Computed values

amorphous In-Ga oxide (In:Ga = 1:5), O atom (bonded to 2 In and 2 Ga; 4.00 Å from the defect) at an O vacancy holding one H (charge -1; as H on metal; the missing O was bonded to 4 Ga; nearest metals Ga at 1.4 Å, Ga at 1.8 Å, Ga at 2.3 Å, Ga at 2.5 Å and Ga at 3.3 Å) | DFT (r2SCAN) (remark: such values missed their lab check; a learned potential made the glass; it may ionize in a larger cell; metals trap two of the electrons, and in HSE06 such forms are almost never as stable as charge +1) | electric quadrupole coupling constant C_Q of the O-17 nucleus: -1.57 MHz | electric-field-gradient (EFG) asymmetry η: 0.70
amorphous gallium zinc oxide with an atomic Ga:Zn ratio of 2:1, O atom (bonded to 2 Ga and 2 Zn; 2.54 Å from the defect) at an O vacancy holding one H (charge -1; as H on metal; the missing O was bonded to 2 Ga and 1 Zn; nearest metals Ga at 1.4 Å, Zn at 1.8 Å, Ga at 2.2 Å, Ga at 3.1 Å and Ga at 3.2 Å) | DFT (r2SCAN) (remark: such values missed their lab check; a learned potential made the glass; metals trap two of the electrons) | electric quadrupole coupling constant C_Q of the O-17 nucleus: -3.20 MHz | electric-field-gradient (EFG) asymmetry η: 0.26
amorphous In-Zn oxide (In:Zn = 1:2), O atom (bonded to 1 In and 3 Zn at 1.91 to 2.22 Å), defect-free, quenched sample 4 | DFT (r2SCAN) (remark: such values missed their lab check; a learned potential made the glass) | electric quadrupole coupling constant C_Q of the O-17 nucleus: -1.19 MHz | electric-field-gradient (EFG) asymmetry η: 0.73
amorphous In-Ga-Zn oxide (In:Ga:Zn = 3:2:1), O atom (bonded to 3 In and 1 Zn at 1.92 to 2.44 Å), defect-free, quenched sample 4 | DFT (r2SCAN) (remark: such values missed their lab check; a learned potential made the glass) | electric quadrupole coupling constant C_Q of the O-17 nucleus: -2.60 MHz | electric-field-gradient (EFG) asymmetry η: 0.61
amorphous InGaZnO4 of low density (5.24 g/cm³), O atom (bonded to 2 In and 1 Ga; to 2 In and 2 Ga without the defect; 3.21 Å from the defect) at interstitial H (charge +1; as a hydroxyl; nearest metals Ga at 2.4 Å, Ga at 2.6 Å, In at 2.8 Å, In at 3.1 Å and Zn at 3.3 Å) | DFT (r2SCAN) (remark: such values missed their lab check; a learned potential made the glass; includes a lasting rearrangement of the glass) | electric quadrupole coupling constant C_Q of the O-17 nucleus: -1.85 MHz | electric-field-gradient (EFG) asymmetry η: 0.53
amorphous In-Ga oxide (In:Ga = 2:1), O atom (bonded to 2 In and 2 Ga; 3.44 Å from the defect) at an O vacancy (charge 0; the missing O was bonded to 2 In and 2 Ga; nearest metals In at 1.7 Å, Ga at 1.7 Å, In at 2.1 Å, Ga at 2.9 Å and Ga at 3.6 Å) | LAK on r2SCAN geometries (remark: such values missed their lab check; a learned potential made the glass; includes a lasting rearrangement of the glass) | electric quadrupole coupling constant C_Q of the O-17 nucleus: -3.28 MHz
amorphous indium gallium oxide with an atomic In:Ga ratio of 1:1, O atom (bonded to 3 Ga; 2.00 Å from the defect) at an O vacancy (charge +2; the missing O was bonded to 3 Ga; nearest metals Ga at 2.0 Å, Ga at 2.2 Å, Ga at 2.3 Å, Ga at 3.2 Å and In at 3.5 Å) | LAK on r2SCAN geometries (remark: such values missed their lab check; a learned potential made the glass) | electric quadrupole coupling constant C_Q of the O-17 nucleus: 4.68 MHz
amorphous Ga-Zn oxide (Ga:Zn = 5:1), O atom (bonded to 3 Ga; 2.60 Å from the defect) (the higher in coupling of 2 such) at an O vacancy with one H 2.4 Å away (charge -1; as H on metal; the missing O was bonded to 2 Ga and 1 Zn; the metals nearest to the vacant site are Ga at 1.5 Å, Zn at 1.7 Å, Ga at 2.1 Å, Ga at 2.6 Å and Ga at 2.9 Å) | HSE06 on r2SCAN geometries (remark: such values missed their lab check; a learned potential made the glass; metals trap two of the electrons) | electric quadrupole coupling constant C_Q of the O-17 nucleus: 6.49 MHz
Ga2O3 with an amorphous structure, O atom (bonded to 3 Ga at 1.83 to 2.09 Å), defect-free, quenched sample 8 | DFT (r2SCAN) (remark: such values missed their lab check; a learned potential made the glass) | electric quadrupole coupling constant C_Q of the O-17 nucleus: 5.94 MHz | electric-field-gradient (EFG) asymmetry η: 0.31
amorphous phase of In-Ga-Zn-O with 2:1:3 cation stoichiometry, O atom (bonded to 1 In, 1 Ga and 1 Zn at 1.86 to 2.15 Å), defect-free, quenched sample 6 | DFT (r2SCAN) (remark: such values missed their lab check; a learned potential made the glass) | electric quadrupole coupling constant C_Q of the O-17 nucleus: 5.09 MHz | electric-field-gradient (EFG) asymmetry η: 0.29
amorphous phase of In-Ga-Zn-O with 1:3:6 cation stoichiometry, O atom (of a hydroxyl; neighbours Ga at 2.00 Å (which has 5 O), Zn at 2.10 Å (4 O), Zn at 2.15 Å (3 O); H at 0.987 Å; 0.99 Å from the defect) at interstitial H (charge -1; as a hydroxyl; nearest metals Zn at 2.6 Å, Zn at 2.6 Å, Zn at 2.6 Å, Ga at 2.6 Å and Zn at 2.8 Å) | DFT (r2SCAN) (remark: such values missed their lab check; a learned potential made the glass; it may ionize in a larger cell; metals trap two of the electrons, and in HSE06 such forms are almost never as stable as charge +1; includes a lasting rearrangement of the glass) | electric quadrupole coupling constant C_Q of the O-17 nucleus: -5.48 MHz | electric-field-gradient (EFG) asymmetry η: 0.73
amorphous phase of In-Ga-Zn-O with 2:3:1 cation stoichiometry, O atom (bonded to 3 In and 1 Zn; 2.65 Å from the defect) at an O vacancy holding one H (charge -1; as H on metal; the missing O was bonded to 3 In and 1 Ga; nearest metals Ga at 2.0 Å, In at 2.3 Å, In at 2.3 Å, In at 2.4 Å and Ga at 2.8 Å) | DFT (r2SCAN) (remark: such values missed their lab check; a learned potential made the glass; it may ionize in a larger cell; metals trap two of the electrons, and in HSE06 such forms are almost never as stable as charge +1; includes a lasting rearrangement of the glass) | electric quadrupole coupling constant C_Q of the O-17 nucleus: -3.90 MHz | electric-field-gradient (EFG) asymmetry η: 0.19
amorphous Ga-Zn oxide (Ga:Zn = 1:1), O atom (bonded to 2 Ga and 1 Zn; 2.84 Å from the defect) at interstitial H (charge -1; as H on metal; nearest metals Zn at 1.7 Å, Zn at 1.8 Å, Ga at 3.0 Å, Ga at 3.1 Å and Ga at 3.1 Å) | DFT (r2SCAN) (remark: such values missed their lab check; a learned potential made the glass; usually not the lowest form at this charge) | electric quadrupole coupling constant C_Q of the O-17 nucleus: -5.15 MHz | electric-field-gradient (EFG) asymmetry η: 0.79
amorphous In-Zn oxide (In:Zn = 5:1), O atom (bonded to 4 In at 2.17 to 2.22 Å), defect-free, quenched sample 6 | DFT (r2SCAN) (remark: such values missed their lab check; a learned potential made the glass) | electric quadrupole coupling constant C_Q of the O-17 nucleus: -1.51 MHz | electric-field-gradient (EFG) asymmetry η: 0.23
amorphous In-Ga oxide (In:Ga = 1:2), O atom (bonded to 3 In and 1 Ga; 3.62 Å from the defect) at an O vacancy (charge +2; the missing O was bonded to 2 Ga; nearest metals Ga at 1.9 Å, Ga at 2.7 Å, Ga at 2.8 Å, In at 2.8 Å and Ga at 3.1 Å) | HSE06 on r2SCAN geometries (remark: such values missed their lab check; a learned potential made the glass; the sign means little, as η is near 1) | electric quadrupole coupling constant C_Q of the O-17 nucleus: -2.29 MHz
amorphous In-Ga-Zn oxide (In:Ga:Zn = 1:3:2), O atom (bonded to 2 Ga and 1 Zn; 3.08 Å from the defect) at an O vacancy holding two H (charge +2; as one H on metal and a hydroxyl; the missing O was bonded to 2 Ga and 2 Zn; nearest metals Zn at 1.5 Å, Ga at 1.9 Å, Zn at 2.2 Å, Ga at 2.3 Å and Ga at 3.3 Å) | DFT (r2SCAN) (remark: such values missed their lab check; a learned potential made the glass) | electric quadrupole coupling constant C_Q of the O-17 nucleus: 5.03 MHz | electric-field-gradient (EFG) asymmetry η: 0.32
amorphous phase of In-Ga-Zn-O with 5:1:6 cation stoichiometry, O atom (bonded to 1 In and 3 Zn; 3.07 Å from the defect) (the higher in coupling of 2 such) at an O vacancy (charge 0; the missing O was bonded to 4 Zn; nearest metals Zn at 1.5 Å, Zn at 1.6 Å, Zn at 1.7 Å, Zn at 2.9 Å and Zn at 3.2 Å) | HSE06 on r2SCAN geometries (remark: such values missed their lab check; a learned potential made the glass) | electric quadrupole coupling constant C_Q of the O-17 nucleus: 1.71 MHz
amorphous In-Ga-Zn oxide (In:Ga:Zn = 3:1:2), O atom (of a hydroxyl; neighbours Ga at 1.86 Å (which has 5 O), In at 2.11 Å (6 O); H at 1.015 Å; 1.01 Å from the defect) at interstitial H (charge +1; as a hydroxyl; nearest metals Ga at 2.3 Å, In at 2.7 Å, In at 2.7 Å, In at 2.9 Å and In at 2.9 Å) | HSE06 on r2SCAN geometries (remark: such values missed their lab check; a learned potential made the glass; includes a lasting rearrangement of the glass) | electric quadrupole coupling constant C_Q of the O-17 nucleus: 5.90 MHz | electric-field-gradient (EFG) asymmetry η: 0.43
amorphous gallium zinc oxide with an atomic Ga:Zn ratio of 1:5, O atom (bonded to 4 Zn; 3.45 Å from the defect) at an O vacancy (charge +2; the missing O was bonded to 1 Ga and 2 Zn; nearest metals Zn at 2.0 Å, Zn at 2.7 Å, Ga at 2.7 Å, Zn at 2.8 Å and Zn at 3.0 Å) | DFT (r2SCAN) (remark: such values missed their lab check; a learned potential made the glass; includes a lasting rearrangement of the glass) | electric quadrupole coupling constant C_Q of the O-17 nucleus: 2.10 MHz | electric-field-gradient (EFG) asymmetry η: 0.13
In2O3 with an amorphous structure, O atom (bonded to 3 In; 2.84 Å from the defect) at interstitial H (charge -1; as H on metal; nearest metals In at 1.8 Å, In at 2.0 Å, In at 3.1 Å, In at 3.2 Å and In at 3.2 Å) | LAK on r2SCAN geometries (remark: such values missed their lab check; a learned potential made the glass; usually not the lowest form at this charge) | electric quadrupole coupling constant C_Q of the O-17 nucleus: 5.23 MHz
amorphous phase of In-Ga-Zn-O with 1:4:1 cation stoichiometry, O atom (bonded to 3 Ga; 2.45 Å from the defect) at an O vacancy holding two H (charge +2; as one H on metal and a hydroxyl; the missing O was bonded to 1 In, 1 Ga and 2 Zn; nearest metals Zn at 1.9 Å, Zn at 2.0 Å, Ga at 2.2 Å, In at 2.4 Å and Ga at 3.5 Å) | DFT (r2SCAN) (remark: such values missed their lab check; a learned potential made the glass; the structure isn't a minimum in HSE06) | electric quadrupole coupling constant C_Q of the O-17 nucleus: 4.56 MHz | electric-field-gradient (EFG) asymmetry η: 0.74
amorphous indium zinc oxide with an atomic In:Zn ratio of 2:1, O atom (bonded to 2 In and 2 Zn; 3.08 Å from the defect) at an O vacancy holding two H (charge 0; as two H on metals; the missing O was bonded to 1 In and 2 Zn; nearest metals Zn at 2.0 Å, In at 2.1 Å, Zn at 2.3 Å, In at 3.4 Å and In at 3.4 Å) | LAK on r2SCAN geometries (remark: such values missed their lab check; a learned potential made the glass) | electric quadrupole coupling constant C_Q of the O-17 nucleus: 2.88 MHz
amorphous phase of In-Ga-Zn-O with 4:1:1 cation stoichiometry, O atom (bonded to 1 In and 2 Ga; 2.74 Å from the defect) at interstitial H (charge +1; as a hydroxyl; nearest metals Ga at 2.6 Å, In at 2.6 Å, In at 2.8 Å, In at 3.0 Å and In at 3.3 Å) | DFT (r2SCAN) (remark: such values missed their lab check; a learned potential made the glass; the structure isn't a minimum in HSE06; includes a lasting rearrangement of the glass) | electric quadrupole coupling constant C_Q of the O-17 nucleus: 6.80 MHz | electric-field-gradient (EFG) asymmetry η: 0.24
amorphous gallium zinc oxide with an atomic Ga:Zn ratio of 1:2, O atom (neighbours Ga at 1.78 Å (which has 4 O), Zn at 1.91 Å (4 O), Zn at 1.94 Å (5 O); 3.29 Å from the defect) at an O vacancy holding one H (charge -1; as H on metal; the missing O was bonded to 2 Ga and 1 Zn; nearest metals Zn at 1.8 Å, Ga at 1.9 Å, Ga at 2.1 Å, Zn at 2.7 Å and Ga at 3.4 Å) | DFT (r2SCAN) (remark: such values missed their lab check; a learned potential made the glass; metals trap two of the electrons, and in HSE06 such forms are almost never as stable as charge +1) | electric quadrupole coupling constant C_Q of the O-17 nucleus: 4.17 MHz | electric-field-gradient (EFG) asymmetry η: 0.62